{"formula": "KBiTe2", "sg": "R-3m, rhombohedral", "case": "(11-20) facet, 4.5 Å thick film", "xc": "PBEsol", "ionization energy [eV]": 4.53}
{"formula": "Ti2Ir6B", "sg": "P4/mmm, tetragonal", "case": "Fe-for-Ir substitution (13-fold site), site fraction 1/24", "xc": "HSE06", "density of states within about 0.4 eV of the Fermi level [states/eV per atom]": 0.258, "spin polarisation near the Fermi level [%]": 2.62, "net spin moment of the cell [μB]": 1.572, "largest spin moment on one atom [μB]": 2.540}
{"formula": "Zn4Al3", "sg": "P63/m, hexagonal", "case": "neutral Zn monovacancy (next to 3 Al and 9 Zn), 28-atom simulation cell, Al-rich chemical potentials", "xc": "MS-PBEl", "remark": "doubtful: it includes the strain energy of another functional's geometry", "formation energy [eV]": 0.22}
{"formula": "Mn3Pt12Sn", "sg": "P4/mmm, tetragonal", "xc": "PBEsol+DMFT", "largest lasting moment of a d shell in the paramagnet [μB]": 3.938, "largest instantaneous moment of a d shell [μB]": 4.044}
{"formula": "SrScP", "sg": "P4/nmm, tetragonal", "case": "(100) facet, 4.2 Å thick film", "xc": "r2SCAN", "mean distance to the nearest neighbour [Å]": 2.729, "distance between the film's outermost nuclei [Å]": 2.559, "shortest distance between two atoms [Å]": 2.554}
{"formula": "BeTlCl3", "sg": "C2/m, monoclinic", "case": "(110) facet, 6.8 Å thick film", "xc": "HSE06", "theoretical band gap [eV]": 5.57}
{"formula": "YbRu2Ge2", "sg": "I4/mmm, tetragonal", "case": "neutral Yb monovacancy, 25-site supercell", "xc": "r2SCAN", "remark": "doubtful", "density of states within about 0.4 eV of the Fermi level [states/eV per atom]": 2.773}
{"formula": "Pt8Ge", "sg": "I4/mmm, tetragonal", "xc": "PBEsol", "density of states within about 0.2 eV of the Fermi level [states/eV per atom]": 1.016, "shear modulus (Hill average) [GPa]": 55.95, "Young's modulus (Hill average) [GPa]": 156.9, "elastic constant C11 [GPa]": 378.9, "elastic constant C12 [GPa]": 191.6, "elastic constant C13 [GPa]": 238.2}
{"formula": "TaCrN", "sg": "P31m, trigonal", "case": "(10-10) facet, 13.1 Å thick film", "xc": "PBEsol", "surface energy [J/m²]": 2.78}
{"formula": "CsAgTeS3", "sg": "P21/c, monoclinic", "case": "Sb-for-S substitution (site 3 of 3), site fraction 1/12", "xc": "r2SCAN", "lattice constant a [Å]": 8.094, "lattice constant b [Å]": 11.06, "lattice constant c [Å]": 8.722, "mean distance from the doped site to its 3 nearest neighbours [Å]": 2.769, "change in volume per atom [%]": 3.003}
{"formula": "Y3ScO6", "sg": "R-3, rhombohedral", "case": "Ge-for-Sc substitution (site 1 of 2), site fraction 1/4", "xc": "HSE06", "substitution energy [eV]": 7.47}
{"formula": "CuAlSeTe", "sg": "I212121, orthorhombic", "case": "Sb-for-Se substitution, site fraction 1/8", "xc": "HSE06", "theoretical widest gap near the Fermi level [eV]": 1.419, "theoretical gap between filled and empty levels [eV]": 0.000}
{"formula": "Mn4IrPt3Sn4", "sg": "P-43m", "xc": "r2SCAN", "volume [Å³ per atom]": 19.8}
{"formula": "Sc5SiTe4", "sg": "I4/m, tetragonal", "case": "(100) facet, 18.2 Å thick film", "xc": "r2SCAN", "work function [eV]": 3.21}
{"formula": "CsC2N5", "sg": "C2/c", "case": "(001) surface, 15.0 Å film", "xc": "optB88-vdW", "remark": "doubtful: it includes the strain energy of another functional's geometry", "surface energy [J/m²]": 0.18}
{"formula": "beta-YF3-type gadolinium trifluoride", "case": "(100) facet, 9.8 Å thick film", "xc": "HSE06", "largest spin moment on one atom [μB]": 6.846}
{"formula": "Ti3Pt3GeSi2", "sg": "Imm2, orthorhombic", "case": "neutral Ge monovacancy, 36-site supercell", "xc": "HISS", "remark": "doubtful", "net spin moment of the cell [μB]": 2}
{"formula": "La5Tl3", "sg": "C2/c, monoclinic", "case": "neutral Tl self-interstitial, 32-atom simulation cell, Tl-rich chemical potentials", "xc": "PBEsol", "formation energy [eV]": 0.73}
{"formula": "NaPSe3", "sg": "C2/m", "xc": "HSE06", "lattice constant a [Å]": 11.76, "lattice constant b [Å]": 8.145, "lattice constant c [Å]": 6.896, "density [g/cm³]": 3.522, "mean distance to the nearest neighbour [Å]": 2.340, "β of the conventional cell [°]": 123.9}
{"formula": "CdHg5Se6", "sg": "P31m", "xc": "PET-OMAD-S+D3(BJ) (machine-learned potential)", "formation energy [eV per atom]": -0.18}
{"formula": "VCuGa2", "sg": "P4/mmm", "case": "neutral Ga vacancy, 32-atom cell", "xc": "r2SCAN", "density of states within about 0.4 eV of the Fermi level [states/eV per atom]": 0.412}
{"formula": "Ni2Zn2Ge", "sg": "P-3m1, trigonal", "case": "(10-10) facet, 6.8 Å thick film", "xc": "BEEF-vdW", "remark": "doubtful: it includes the strain energy of another functional's geometry", "surface energy [J/m²]": 1.42}
{"formula": "Mg3SiGe", "sg": "Pmc21", "xc": "PBEsol", "volume [Å³ per atom]": 19.3}
{"formula": "Pt2NiPdS8", "sg": "P-1, triclinic", "xc": "rVV10", "bulk modulus [GPa]": 56}